| Formula | Space group | Method | Remark | Volume [Å³/atom] |
|---|---|---|---|---|
| TiCoNiZn | I-4m2 | DFT-PBEsol | - | 11.9 |
| Nb₃TiS₈ | P3̄m1 | optPBE-vdW | - | 20.1 |
| SnHgNa₂Se₄ | I4̄ | DFT-HSE06 | - | 31.2 |
| Zr₂Hf₃S₉Te | Cm | rVV10 | - | 24.1 |
| Pd₁₅Nb₂HfSi₃ | Cmmm | PET-OMAD-S (machine-learned potential) | - | 15.1 |
| V3Mn2ReCo3Pt3 | P-1 | MACE-MPA-0 (machine-learned potential) | - | 13.2 |
| Ru2IrSi3 | P4/mmm | PET-OMat-S (machine-learned potential) | - | 13.0 |
| CoAs₂O₆ | P3̄1m | DFT-HSE06 | not the ground state | 9.9 |